Calculated properties

DFT (PBE) gives ordered Ge0.625Sn0.375 (P3m1, no. 156) (-1.2% uniaxial strain along [0001]) a length of lattice vector a of 4.319 Å, a unit-cell edge length c of 13.95 Å, a density ρ of 5.301 g/cm^3, an average distance from each atom to its closest neighbor of 2.574 Å, a shortest Sn nearest-neighbour distance of 2.651 Å and a longest Sn–X distance (X = first-shell neighbor) of 2.858 Å.
DFT (r2SCAN) gives pyrochlore Ti2La2O7 a length of lattice vector a of 10.43 Å, a density ρ of 5.685 g/cm^3, an average distance from each atom to its closest neighbor of 2.065 Å, a shortest Ti nearest-neighbour distance of 1.992 Å and a longest Ti–X distance (X = first-shell neighbor) of 1.992 Å. Experimentally, Ti2La2O7 (monoclinic layered perovskite, P21) has a density of 5.78 g/cm³ (theoretical density from unit cell).